## Fe$_{13}$Si$_{3}$ in Pm$\bar{3}$m, V$_{Fe}^{0}$ center (site 2 of 4), 32-atom supercell
HSE06 results
density of states within about 0.4 eV of the Fermi level: 0.390 states/eV per atom
spin polarisation near the Fermi level: -36.14 %
net spin moment of the cell: 65.74 μB
largest spin moment on one atom: 3.026 μB

## W$_{2}$SnTeS$_{3}$Se$_{2}$, two-dimensional crystal
HSEsol results
calculated band gap: 0.00 eV

## Mg$_{2}$ScCu in C2/m, Li$_{Mg}$ center (12-fold site), site fraction 1/16
SOGGA results
density of states within about 0.4 eV of the Fermi level: 0.693 states/eV per atom

## CrRh$_{2}$, (001)-cut slab, thickness ≈ 11 Å, Mo substituted for the outermost Cr
HSE06 results
density of states within about 0.2 eV of the Fermi level: 0.644 states/eV per atom

## Ca$_{2}$VO$_{4}$, (010)-cut slab, ~14 Å thick, indexed on the ordered crystal's axes, outermost Ca replaced by Pb
BEEF-vdW results
work function: 3.84 eV

## Bi$_{3}$SbS$_{6}$, (110)-cut slab, ~8 Å thick, indexed on the ordered crystal's axes, outermost S replaced by Se
PBEsol results
mean distance to the nearest neighbour: 2.650 Å
height between the outermost atoms: 6.998 Å
distance from a replaced site to the nearest atom of the rest of the film: 2.623 Å

## SrLaAuGe(110) surface in F$\bar{4}$3m, 5.3-Å-thick slab
PET-OMat-S (machine-learned potential) results
surface energy: 0.50 J/m²

## Cs2MgFeH6 in P-3m1
LDA results
bulk modulus: 25 GPa

## Ba$_{6}$SSe$_{5}$ in C2/m, Cl$_{Se}$ center (site 2 of 3), site fraction 1/20
r2SCAN+D3(BJ) results
remark: doubtful: it includes the strain energy of another functional's geometry
substitution energy: -0.04 eV

## U$_{3}$As$_{4}$ in I$\bar{4}$3d, V$_{U}^{0}$ center, 28-atom supercell, As-rich conditions
LDA results
remark: doubtful: it includes the strain energy of another functional's geometry
formation energy: 1.12 eV

## Pt$_{4}$NiCu$_{5}$(100) surface in C2/m, 13.0-Å-thick slab
HSE06 results
magnetic moment: 0.18 μB per atom

## Hf$_{2}$Nb$_{2}$Ti$_{3}$C$_{7}$ in R$\bar{3}$m
SevenNet-0 (machine-learned potential) results
formation energy: -0.82 eV per atom